First-principles data

* ordered BaNiSi₀.₂₅Ge₁.₇₅ [Cm]: DFT-PBEsol ρ_calc 6.576 g/cm³, average nearest-neighbour interatomic distance 2.611 Å, cell length a 9.138 Å, b-axis length 8.437 Å, lattice parameter c 8.947 Å, angle between the a and c axes of the conventional cell 104.8 degrees